First-principles data

Calculations on Cd₂ZnMg₃S₃Se₃ (Cm) (-1.5% uniaxial strain parallel to [010]) with r2SCAN yield a longest center-to-vertex distance in the S coordination polyhedron of 2.574 Å and an average transverse strain of 0.502 %. Calculations on Ge₂SSe (P2₁/m) (-2.4% uniaxial strain parallel to [100]) with rev-vdW-DF2 yield a longest center-to-vertex distance in the S coordination polyhedron of 2.502 Å and an average transverse strain of 0.688 %. Calculations on MnS₂ (Pnnm) with PBE yield a longest center-to-vertex distance in the S coordination polyhedron of 2.367 Å. With PBE+D3(BJ), we obtain for Sn₂S₃Se (Pmc2₁) (+2% uniaxial strain parallel to [010]) a longest center-to-vertex distance in the S coordination polyhedron of 2.629 Å and an average transverse strain of -0.541 %. Calculations on Rb2Ni3S4 (Fmmm) with PBEsol yield a longest center-to-vertex distance in the S coordination polyhedron of 2.188 Å. With PBE+D3(BJ), we obtain for MoWNb₂S₈ (Cm) (-4.5% uniaxial strain parallel to [001]) a longest center-to-vertex distance in the S coordination polyhedron of 2.445 Å and an average transverse strain of 0.794 %. Calculations on demicheleite-(Br) (BiSBr) ((100) in-plane biaxial strain of -1.5%) with PBE+D3(BJ) yield a longest center-to-vertex distance in the S coordination polyhedron of 2.718 Å and an out-of-plane strain ε_⊥ for the (100) orientation of 1.276 %. Calculations on PbSnSTe (Pmm2) with LDA yield a longest center-to-vertex distance in the S coordination polyhedron of 3.042 Å.